First-principles data

r²SCAN+rVV10 predicts that monoclinic La₃CoZn [C2/m] has a K0 of 42 GPa.
r²SCAN+rVV10 predicts that orthorhombic Ba₂YInSe₅ [Cmc2₁] (remark: without LO-TO splitting) has a highest optical phonon frequency at Γ of 250 cm⁻¹.